Simulation summary

InGaZnO4 in the amorphous state, Zn atom (neighbours O at 1.91, 1.93, 2.09, 2.14 and 2.35 Å; nearest metal In at 2.96 Å; 2.59 Å from the defect) at interstitial H (charge +1; as a hydroxyl; nearest metals Zn at 2.4 Å, Zn at 2.5 Å, Zn at 2.6 Å, In at 2.7 Å and Zn at 2.9 Å) by LAK ΔSCF on r²SCAN geometries (remark: not checked against measurements; a learned potential made the glass; includes a lasting rearrangement of the glass; without the cell's charged background, about 0.2 eV higher per unit of positive charge) → Zn 2p core-level binding energy shift relative to the Zn average in the defect-free film -0.37 eV